When a (10-10) slab of Zr6AlTe2 (space group P-62m, #189) is calculated with r²SCAN, the specific surface energy is 1.16 J/m².
When Nd4ZnTe3 (space group Pm-3m) is calculated with r²SCAN+rVV10, the average volume per atom is 30.9 A^3/atom.